DFT results

| Crystal | Space group | Functional | Result |
|---|---|---|---|
| BaGaBi | P63mc | r²SCAN+rVV10 | α_s (opaque sample) 53 %; visible light transmission (VLT) through a 10 nm film 25 %; width of the photon-energy range with hyperbolic dispersion 0.00 eV; mean imaginary part of the interband dielectric function from 800 to 2500 nm 19 |
| La2Pd5Ge | I4mm | DFT-r2SCAN | α_s (opaque sample) 46 %; visible light transmission (VLT) through a 10 nm film 26 %; width of the photon-energy range with hyperbolic dispersion 0.00 eV; mean imaginary part of the interband dielectric function from 800 to 2500 nm 38 |
| Na2CoTe2F | P-3m1 | DFT-r2SCAN | α_s (opaque sample) 64 %; visible light transmission (VLT) through a 10 nm film 46 %; width of the photon-energy range with hyperbolic dispersion 0.00 eV; mean imaginary part of the interband dielectric function from 800 to 2500 nm 6.4 |
| AcPaPt2Ge2 | P-3m1 | DFT-r2SCAN | α_s (opaque sample) 50 %; visible light transmission (VLT) through a 10 nm film 28 %; width of the photon-energy range with hyperbolic dispersion 0.00 eV; mean imaginary part of the interband dielectric function from 800 to 2500 nm 29 |
| Dy2Mn3Cu9P7 | P-6 | DFT-r2SCAN | α_s (opaque sample) 51 %; visible light transmission (VLT) through a 10 nm film 22 %; width of the photon-energy range with hyperbolic dispersion 0.00 eV; mean imaginary part of the interband dielectric function from 800 to 2500 nm 18 |
| RuOF | P41212 | DFT-r2SCAN | α_s (opaque sample) 60 %; visible light transmission (VLT) through a 10 nm film 50 %; width of the photon-energy range with hyperbolic dispersion 0.00 eV; mean imaginary part of the interband dielectric function from 800 to 2500 nm 21 |
| Cd2OSe | Pnma | DFT-r2SCAN | α_s (opaque sample) 77 %; visible light transmission (VLT) through a 10 nm film 72 %; width of the photon-energy range with hyperbolic dispersion 0.00 eV; mean imaginary part of the interband dielectric function from 800 to 2500 nm 1.5 |
| ScPtBi | F-43m | DFT-r2SCAN | α_s (opaque sample) 54 %; visible light transmission (VLT) through a 10 nm film 20 %; mean imaginary part of the interband dielectric function from 800 to 2500 nm 10 |
| Ba3Pd2Bi4 | C2/m | r²SCAN+rVV10 | α_s (opaque sample) 55 %; visible light transmission (VLT) through a 10 nm film 30 %; width of the photon-energy range with hyperbolic dispersion 0.00 eV; mean imaginary part of the interband dielectric function from 800 to 2500 nm 15 |
| BiHgN | C2/m | r²SCAN+rVV10 | α_s (opaque sample) 61 %; visible light transmission (VLT) through a 10 nm film 35 %; width of the photon-energy range with hyperbolic dispersion 0.00 eV; mean imaginary part of the interband dielectric function from 800 to 2500 nm 8.1 |
| Eu2CdAs2 | Cmc21 | r²SCAN+rVV10 | α_s (opaque sample) 67 %; visible light transmission (VLT) through a 10 nm film 49 %; width of the photon-energy range with hyperbolic dispersion 0.00 eV; mean imaginary part of the interband dielectric function from 800 to 2500 nm 7.3 |
| CaWB4 | Pbam | DFT-r2SCAN | α_s (opaque sample) 55 %; visible light transmission (VLT) through a 10 nm film 26 %; width of the photon-energy range with hyperbolic dispersion 0.00 eV; mean imaginary part of the interband dielectric function from 800 to 2500 nm 17 |
| IrBiSb | P21/c | DFT-r2SCAN | α_s (opaque sample) 48 %; visible light transmission (VLT) through a 10 nm film 19 %; width of the photon-energy range with hyperbolic dispersion 0.00 eV; mean imaginary part of the interband dielectric function from 800 to 2500 nm 26 |
| Sc3ZnN | R-3c | DFT-r2SCAN | α_s (opaque sample) 53 %; visible light transmission (VLT) through a 10 nm film 29 %; width of the photon-energy range with hyperbolic dispersion 0.00 eV; mean imaginary part of the interband dielectric function from 800 to 2500 nm 21 |
| Sr3Zn2Sb4 | C2/m | r²SCAN+rVV10 | α_s (opaque sample) 64 %; visible light transmission (VLT) through a 10 nm film 32 %; width of the photon-energy range with hyperbolic dispersion 0.21 eV; mean imaginary part of the interband dielectric function from 800 to 2500 nm 2.2 |
| Ge3Se2S | C2/m | DFT-r2SCAN | α_s (opaque sample) 36 %; visible light transmission (VLT) through a 10 nm film 6 %; width of the photon-energy range with hyperbolic dispersion 0.00 eV; mean imaginary part of the interband dielectric function from 800 to 2500 nm 25 |
| Y2ZrTe4 | C2/m | r²SCAN+rVV10 | α_s (opaque sample) 65 %; visible light transmission (VLT) through a 10 nm film 49 %; width of the photon-energy range with hyperbolic dispersion 0.00 eV; mean imaginary part of the interband dielectric function from 800 to 2500 nm 13 |
| Y4CON2 | I4/mmm | DFT-r2SCAN | α_s (opaque sample) 72 %; visible light transmission (VLT) through a 10 nm film 57 %; width of the photon-energy range with hyperbolic dispersion 0.00 eV; mean imaginary part of the interband dielectric function from 800 to 2500 nm 7.3 |
| TmAgSi | P-62m | DFT-r2SCAN | α_s (opaque sample) 51 %; visible light transmission (VLT) through a 10 nm film 25 %; width of the photon-energy range with hyperbolic dispersion 0.00 eV; mean imaginary part of the interband dielectric function from 800 to 2500 nm 20 |
| Cr5N6 | P63/mcm | DFT-r2SCAN | α_s (opaque sample) 51 %; visible light transmission (VLT) through a 10 nm film 22 %; width of the photon-energy range with hyperbolic dispersion 0.00 eV; mean imaginary part of the interband dielectric function from 800 to 2500 nm 14 |
| AgNi2Se3 | P-3m1 | DFT-r2SCAN | α_s (opaque sample) 49 %; visible light transmission (VLT) through a 10 nm film 24 %; width of the photon-energy range with hyperbolic dispersion 0.00 eV; mean imaginary part of the interband dielectric function from 800 to 2500 nm 22 |
| ZrBr | R-3m | r²SCAN+rVV10 | α_s (opaque sample) 65 %; visible light transmission (VLT) through a 10 nm film 43 %; width of the photon-energy range with hyperbolic dispersion 0.00 eV; mean imaginary part of the interband dielectric function from 800 to 2500 nm 6.3 |
| YCr2O6 | P-31m | r²SCAN+U | α_s (opaque sample) 75 %; visible light transmission (VLT) through a 10 nm film 73 %; width of the photon-energy range with hyperbolic dispersion 0.00 eV; mean imaginary part of the interband dielectric function from 800 to 2500 nm 8.9 |
| La6Ge3TeS2 | C2/m | r²SCAN+rVV10 | α_s (opaque sample) 63 %; visible light transmission (VLT) through a 10 nm film 48 %; width of the photon-energy range with hyperbolic dispersion 0.00 eV; mean imaginary part of the interband dielectric function from 800 to 2500 nm 14 |